Calculated properties

amorphous InGaZnO4 (cooled at 270 K/ps), O atom (bonded to 1 In, 1 Ga and 1 Zn; 2.78 Å from the defect) at interstitial H (charge -1; as H on metal; nearest metals Ga at 1.7 Å, Ga at 1.8 Å, Ga at 2.5 Å, In at 2.8 Å and Ga at 3.2 Å) by DFT-r2SCAN (remark: not checked against measurements; a learned potential made the glass; usually not the lowest form at this charge; includes a lasting rearrangement of the glass; without the cell's charged background, about 0.2 eV higher per unit of positive charge; with the core hole its sign may differ) => ΔE_B(O 1s, initial state) with respect to the pristine-film O average 0.16 eV, initial-state ΔBE(O 1s) vs. the same atom without the defect 0.13 eV